Simulation summary

1. bare Ru(0001) surface, reaction Ru(tmm)(CO)3 → Ru(tmm)(CO)2* + CO* (Ru(tmm)(CO)3 = tricarbonyl(trimethylenemethane)ruthenium) at a full inhibitor layer of trichloro(propyl)silane (bound by Si(nPr)Cl3 → SiC3H7Cl* + 2 Cl*; 1.3 per nm²), less one molecule per cell,, 1.57 nm² slab cell, gas phase at 10 Pa: transition-state theory on r2SCAN+rVV10 (remark: not checked against measurements; the inhibitors move aside, over an unknown barrier; the product can fall back, so it assumes a further step that takes 1 s; with estimated vibrations) log10(net TOF / s⁻¹) at 150 °C, without competing reactions 1.6, log10(net TOF / s⁻¹) at 250 °C, without competing reactions 1.3, log10(net TOF / s⁻¹) at 350 °C, without competing reactions 1.1
2. bare W(110), reaction [S]* + Mo(C6H6)2 → [S]Mo(C6H6)* + C6H6 at a full inhibitor layer of butanethiol (bound by BuSH → C4H9* + S* + ½ H2; 2.7 per nm²), 1.48 nm² cell, gas at 10 Pa: transition-state theory on optB88-vdW//r2SCAN+rVV10 (remark: not checked against measurements; a structure isn't fully relaxed; an unconfirmed saddle; with estimated vibrations) log10(net TOF / s⁻¹) at 150 °C, without competing reactions -15.1, log10(net TOF / s⁻¹) at 250 °C, without competing reactions -12.3, log10(net TOF / s⁻¹) at 350 °C, without competing reactions -10.4
3. amorphous Si3N4 with surface densities of 4.3 NH2 and 4.3 NH per nm², reaction N-H* + Si(nPr)Cl3 → N-Si(nPr)Cl2* + HCl (Si(nPr)Cl3 = trichloro(propyl)silane), 1.16 nm² slab cell, gas phase at 10 Pa: transition-state theory on rev-vdW-DF2//r2SCAN+rVV10 (remark: this method missed its lab check on sticking probabilities; its edge-sharing tetrahedra may be unusually reactive; one patch of a glass that a learned potential made; the slab has a lower form) log10(net TOF / s⁻¹) at 150 °C, without competing reactions -2.9, log10(net TOF / s⁻¹) at 250 °C, without competing reactions -2.9, log10(net TOF / s⁻¹) at 350 °C, without competing reactions -2.9, log10(net TOF / s⁻¹) at 450 °C, without competing reactions -2.9
4. OH-terminated amorphous SiO2 (4.1 OH nm⁻²), reaction O-H* + Ta(NMe2)5 → O-Ta(NMe2)4* + HNMe2 (Ta(NMe2)5 = pentakis(dimethylamido)tantalum) at a full inhibitor layer of acetic acid (bound by AcOH + OH* → C2H3O2* + H2O; 3.4 per nm²), 1.45 nm² slab cell, gas phase at 10 Pa: transition-state theory on optB88-vdW//r2SCAN+rVV10 (remark: not checked against measurements; one patch of a glass that a learned potential made; the slab has a lower form; with estimated vibrations) log10(net TOF / s⁻¹) at 150 °C, without competing reactions -11.7, log10(net TOF / s⁻¹) at 250 °C, without competing reactions -10.4, log10(net TOF / s⁻¹) at 350 °C, without competing reactions -9.5
5. bare Cu(111) surface, reaction Hf(NMe2)4 → C8H23HfN4* + H* (by C-H scission; Hf(NMe2)4 = tetrakis(dimethylamido)hafnium) at a full inhibitor layer of 1-octanethiol (bound by OctSH → C8H17S* + ½ H2; 6.1 per nm²), 1.48 nm² slab cell, gas phase at 10 Pa: transition-state theory on optB88-vdW//r2SCAN+rVV10 (remark: not checked against measurements; a structure isn't fully relaxed; a surface atom is drawn up, over an unknown barrier; from a constrained structure, not a true saddle; its electronic state is in doubt; the final products' energy is unknown; with estimated vibrations) log10(net TOF / s⁻¹) at 150 °C, without competing reactions -48.9, log10(net TOF / s⁻¹) at 250 °C, without competing reactions -40.6, log10(net TOF / s⁻¹) at 350 °C, without competing reactions -34.9
6. bare TiN(100), reaction imidazole → C3H3N2* + H* (by C-H scission, with the H going to the surface's N), 1.16 nm² cell, gas at 10 Pa: transition-state theory on optB88-vdW//r2SCAN+rVV10 (remark: r2SCAN+rVV10 missed its lab check on sticking probabilities; its electronic state is in doubt; the product can fall back, so it assumes a further step that takes 1 s; with estimated vibrations) log10(net TOF / s⁻¹) at 150 °C, without competing reactions -9.5, log10(net TOF / s⁻¹) at 250 °C, without competing reactions -10.1, log10(net TOF / s⁻¹) at 350 °C, without competing reactions -10.5, log10(net TOF / s⁻¹) at 450 °C, without competing reactions -10.8
7. amorphous MoO3 with 4.1 OH/nm² (model of the native oxide on Mo), reaction O-H* + Hf(NMe2)4 → O-Hf(NMe2)3* + HNMe2 (Hf(NMe2)4 = tetrakis(dimethylamido)hafnium), 1.46 nm² slab cell, gas phase at 10 Pa: transition-state theory on rev-vdW-DF2//r2SCAN+rVV10 (remark: this method missed its lab check on sticking probabilities; a structure isn't fully relaxed; an electron probably moves on adsorption; an upper limit; its electronic state is in doubt; no saddle was found; one patch of a glass that a learned potential made; the path was followed in a higher electronic state) log10(net TOF / s⁻¹) at 150 °C, without competing reactions 4.1, log10(net TOF / s⁻¹) at 250 °C, without competing reactions 4.1, log10(net TOF / s⁻¹) at 350 °C, without competing reactions 4.0, log10(net TOF / s⁻¹) at 450 °C, without competing reactions 4.0
8. OH-terminated amorphous Ta2O5 (4.7 OH nm⁻²), reaction O-H* + Hf(NMe2)4 → O-Hf(NMe2)3* + HNMe2 (Hf(NMe2)4 = tetrakis(dimethylamido)hafnium) at a full inhibitor layer of butanethiol (bound by BuSH + OH* → C4H9S* + H2O; 3.1 per nm²), 1.27 nm² slab cell, gas phase at 10 Pa: transition-state theory on HSE06-D3(BJ)//r2SCAN+rVV10 (remark: not checked against measurements; from a constrained structure, not a true saddle; one patch of a glass that a learned potential made; the slab has a lower form; with estimated vibrations) log10(net TOF / s⁻¹) at 150 °C, without competing reactions -1.2, log10(net TOF / s⁻¹) at 250 °C, without competing reactions -2.3, log10(net TOF / s⁻¹) at 350 °C, without competing reactions -3.0
9. bare Mo(110) surface, reaction tBuCOOH → C5H9O2* + H* (by C-H scission; tBuCOOH = pivalic acid), 1.12 nm² slab cell, gas phase at 10 Pa: transition-state theory on rev-vdW-DF2//r2SCAN+rVV10 (remark: this method missed its lab check on sticking probabilities; assumes that the H is carried off; with estimated vibrations) log10(net TOF / s⁻¹) at 150 °C, without competing reactions 4.1, log10(net TOF / s⁻¹) at 250 °C, without competing reactions 4.3, log10(net TOF / s⁻¹) at 350 °C, without competing reactions 4.3, log10(net TOF / s⁻¹) at 450 °C, without competing reactions 4.3
10. OH-terminated amorphous HfO2 (6.7 OH nm⁻²), reaction OH* + tBuCOOH → O2CtBu* + H2O (tBuCOOH = pivalic acid), 1.19 nm² slab cell, gas phase at 10 Pa: transition-state theory on r2SCAN+rVV10 (remark: this method missed its lab check on sticking probabilities; an upper limit; no saddle was found; one patch of a glass that a learned potential made; other bonds change too; with estimated vibrations) log10(net TOF / s⁻¹) at 150 °C, without competing reactions 4.4, log10(net TOF / s⁻¹) at 250 °C, without competing reactions 4.4, log10(net TOF / s⁻¹) at 350 °C, without competing reactions 4.3, log10(net TOF / s⁻¹) at 450 °C, without competing reactions 4.3
11. OH-terminated amorphous Al2O3 (7.2 OH nm⁻²), reaction O-H* + Ru(tmm)(CO)3 → O-Ru(CO)3(tmm·H)* (Ru(tmm)(CO)3 = tricarbonyl(trimethylenemethane)ruthenium) at a full inhibitor layer of butylphosphonic acid (bound by BuPO3H2 + OH* → PC4H10O3* + H2O; 5.4 per nm²), 1.11 nm² slab cell, gas phase at 10 Pa: transition-state theory on r2SCAN+rVV10 (remark: not checked against measurements; a structure isn't fully relaxed; from a constrained structure, not a true saddle; one patch of a glass that a learned potential made; the final products' energy is unknown; the reference layer relaxed to a lower form; the slab has a lower form; with estimated vibrations) log10(net TOF / s⁻¹) at 150 °C, without competing reactions -156.7, log10(net TOF / s⁻¹) at 250 °C, without competing reactions -127.1, log10(net TOF / s⁻¹) at 350 °C, without competing reactions -106.9
12. OH-terminated amorphous TiO2 (4.1 OH nm⁻²), reaction O-H* + MoO2Cl2 → O-MoO2Cl* + HCl at a full inhibitor layer of ethanol (bound by EtOH + OH* → C2H5O* + H2O; 4.1 per nm²), less one molecule per cell,, 1.46 nm² slab cell, gas phase at 10 Pa: transition-state theory on rev-vdW-DF2//r2SCAN+rVV10 (remark: not checked against measurements; from a constrained structure, not a true saddle; one patch of a glass that a learned potential made; the products lie above the transition state; with estimated vibrations) log10(net TOF / s⁻¹) at 250 °C, without competing reactions -1.0, log10(net TOF / s⁻¹) at 400 °C, without competing reactions -0.5, log10(net TOF / s⁻¹) at 550 °C, without competing reactions -0.4
13. OH-terminated amorphous InGaZnO4 (6.9 OH nm⁻²), reaction O-[C3H9Si]* + MoO2Cl2 → O-MoO2Cl* + [C3H9Si]Cl at a full inhibitor layer of (dimethylamino)trimethylsilane (bound by SiMe3(NMe2) + H* → SiC3H9* + C2H7N; 3.4 per nm²), less one molecule per cell,, 1.16 nm² slab cell, gas phase at 10 Pa: transition-state theory on r2SCAN+rVV10 (remark: not checked against measurements; an unconfirmed saddle; one patch of a glass that a learned potential made; other bonds change too; the slab has a lower form; with estimated vibrations) log10(net TOF / s⁻¹) at 250 °C, without competing reactions -5.0, log10(net TOF / s⁻¹) at 400 °C, without competing reactions -3.8, log10(net TOF / s⁻¹) at 550 °C, without competing reactions -3.0
14. amorphous WO3 slab with a surface OH density of 4.1 per nm², modeling the native oxide on tungsten, reaction OH* + BuSH → SBu* + H2O (BuSH = butanethiol), 1.46 nm² slab cell, gas phase at 10 Pa: transition-state theory on rev-vdW-DF2//r2SCAN+rVV10 (remark: this method missed its lab check on sticking probabilities; an upper limit; from a constrained structure, not a true saddle; one patch of a glass that a learned potential made; with estimated vibrations) log10(net TOF / s⁻¹) at 150 °C, without competing reactions -7.2, log10(net TOF / s⁻¹) at 250 °C, without competing reactions -5.9, log10(net TOF / s⁻¹) at 350 °C, without competing reactions -4.9, log10(net TOF / s⁻¹) at 450 °C, without competing reactions -4.2